First-principles data

Task: estimate the PET-OMat-S+D3(BJ) (machine-learned potential) result for an Ir-on-Mg substitution (Ir_{Mg}) in ringwoodite (Mg2SiO4) (1 in 8).
Answer: substitution energy 7.13 eV

Task: estimate the DFT-HSE06 result for an Ag-on-Pd substitution (Ag_{Pd}) in SrMgPdGe2 (space group I-4m2, #119) (1 in 5).
Answer: substitution energy 0.86 eV

Q: What does rev-vdW-DF2 give for a Li-on-Mg substitution (Li_{Mg}) (14-fold site) in BaMg6Sn2 (space group P4/mmm, #123) (1 in 24) (remark: doubtful: it includes the strain energy of another functional's geometry)?
A: The substitution energy is -0.32 eV.

Q: What does BLYP give for a Ta-on-Y substitution (Ta_{Y}) (site 2 of 3) in monoclinic Y2O3 (space group C2/m, #12) (1 in 18) (remark: doubtful: it includes the strain energy of another functional's geometry)?
A: The substitution energy is 5.22 eV.

Task: estimate the DFT-HSE06 result for Si substituting for P in CsNaCuP (space group P21/m) (1 in 8).
Answer: substitution energy 2.24 eV

Q: What does DFT-PBEsol give for a Ta-on-In substitution (Ta_{In}) in wurtzite InN (1 in 18)?
A: The substitution energy is -1.85 eV.

Q: What does DFT-r2SCAN give for Mn substituting for Co (next to 6 Co, 2 Ni and 4 Pd) in Co3PdNi4 (space group Pmm2) (1 in 12)?
A: The substitution energy is -0.53 eV.

Q: What does MACE-MPA-0+D3(BJ) (machine-learned potential) give for Ni substituting for Hg in Cu2HgSnTe4 (space group I-42m) (1 in 4)?
A: The substitution energy is 0.17 eV.

Q: What does DFT-PBEsol give for a P-on-S substitution (P_{S}) (next to 5 Pb and 1 Sn) in Pb3Sn2S3Te2 (space group Cm, #8) (1 in 9) (remark: doubtful)?
A: The substitution energy is 1.31 eV.

Task: estimate the MS0 result for a Ti-on-Zr substitution (Ti_{Zr}) in cubic ZrV2O7 (space group Pa-3, #205) (1 in 4) (remark: doubtful: it includes the strain energy of another functional's geometry).
Answer: substitution energy 1.42 eV

Q: What does DFT-PBEsol give for a Ge-on-C substitution (Ge_{C}) in Zr4CN3 (space group P4/mmm, #123) (1 in 4)?
A: The substitution energy is 3.82 eV.

Q: What does MACE-MPA-0 (machine-learned potential) give for a Pt-on-Ag substitution (Pt_{Ag}) (12-fold site) in Ag3Cu4 (space group I4/mmm, #139) (1 in 15)?
A: The substitution energy is -0.05 eV.

Task: estimate the DFT-HSE06 result for a Bi-on-Si substitution (Bi_{Si}) (site 4 of 5) in Si4C (space group C2, #5) (1 in 32).
Answer: substitution energy 2.68 eV

Q: What does r2SCAN+D3(BJ)-ATM give for a Se-on-As substitution (Se_{As}) in K2SiAs2 (space group Ibam, #72) (1 in 12)?
A: The substitution energy is -0.12 eV.

Q: What does optB88-vdW give for Sn substituting for Ta in L12 TaCo3 (space group Pm-3m) (1 in 8) (remark: doubtful: it includes the strain energy of another functional's geometry)?
A: The substitution energy is 2.68 eV.

Task: estimate the DFT-PBEsol result for a Mo-on-Nb substitution (Mo_{Nb}) in NbV2 (space group Fd-3m, #227) (1 in 8).
Answer: substitution energy 0.01 eV

Task: estimate the SevenNet-l3i5 (machine-learned potential) result for a Br-on-O substitution (Br_{O}) in Sn2OF5 (space group C2/m, #12) (1 in 4).
Answer: substitution energy 3.44 eV

Q: What does optPBE-vdW give for a S-on-Te substitution (S_{Te}) in Pt2AuTe3 (space group P-3m1, #164) (1 in 18) (remark: doubtful: it includes the strain energy of another functional's geometry)?
A: The substitution energy is -0.14 eV.

Task: estimate the DFT-HSE06 result for Ta substituting for Nb in Nb2Pd9Bi (space group P4/mmm) (1 in 4).
Answer: substitution energy -0.30 eV

Task: estimate the r2SCAN+D3(BJ) result for P substituting for Se (next to 1 Cd and 3 Mg) in MgCdZnSe3 (space group P3m1) (1 in 12).
Answer: substitution energy 2.90 eV

Task: estimate the optB88-vdW result for a Bi-on-Pb substitution (Bi_{Pb}) (site 1 of 4) in ordered PbS0.75Te0.25 (space group Pm, #6) (1 in 16) (remark: doubtful: it includes the strain energy of another functional's geometry).
Answer: substitution energy 1.00 eV

Task: estimate the DFT-HSE06 result for a Ni-on-Pd substitution (Ni_{Pd}) in SrMgPdAg (space group R3m, #160) (1 in 8).
Answer: substitution energy 1.61 eV

Task: estimate the r2SCAN+rVV10 result for a Mn-on-Sc substitution (Mn_{Sc}) (next to 4 Ni, 1 Pd and 3 Zn) in Sc4PdNi2Zn (space group R-3m, #166) (1 in 16) (remark: doubtful: it includes the strain energy of another functional's geometry).
Answer: substitution energy 0.75 eV

Q: What does r2SCAN+D3(BJ) give for N substituting for S (site 1 of 6) in TaW2S6 (space group Cm) (1 in 30)?
A: The substitution energy is 1.77 eV.

Task: estimate the PET-OMat-S (machine-learned potential) result for a Bi-on-Si substitution (Bi_{Si}) in Sc6PdSi2 (space group P31m, #157) (1 in 6) (remark: doubtful: the cells may differ in a second way, such as a distortion that only some of them made, so their differences needn't come from the stated change).
Answer: substitution energy 0.36 eV

Q: What does N12 give for a Cd-on-Ag substitution (Cd_{Ag}) (next to 6 Ag and 6 Pd) in Pd4Ag5 (space group I4/mmm, #139) (1 in 15) (remark: doubtful: it includes the strain energy of another functional's geometry)?
A: The substitution energy is -0.78 eV.

Q: What does DFT (LDA) give for a Zr-on-Ti substitution (Zr_{Ti}) in MAX-phase Ti2GaN (1 in 16) (remark: doubtful: it includes the strain energy of another functional's geometry)?
A: The substitution energy is 0.49 eV.

Task: estimate the DFT-HSE06 result for a Hf-on-Zr substitution (Hf_{Zr}) (site 4 of 4) in Zr5Te6 (space group P-3m1, #164) (1 in 15).
Answer: substitution energy 0.47 eV

Q: What does SevenNet-l3i5 (machine-learned potential) give for a Cl-on-F substitution (Cl_{F}) in LaSF (space group P-6m2, #187) (1 in 18)?
A: The substitution energy is 3.92 eV.

Q: What does DFT-PBEsol give for a Ta-on-Zr substitution (Ta_{Zr}) (site 1 of 2) in Zr3Ir2NiZnAl2 (space group Cm, #8) (1 in 9)?
A: The substitution energy is 0.85 eV.

Task: estimate the DFT-r2SCAN result for a Co-on-Ni substitution (Co_{Ni}) (next to 2 In, 8 Ni and 2 Sn) in Ni6InSn (space group P4/mmm, #123) (1 in 24) (remark: doubtful).
Answer: substitution energy 0.44 eV

Q: What does optB88-vdW give for a Tl-on-Al substitution (Tl_{Al}) in Sr3Al2Ge4 (space group C2/m, #12) (1 in 6) (remark: doubtful: it includes the strain energy of another functional's geometry)?
A: The substitution energy is 1.07 eV.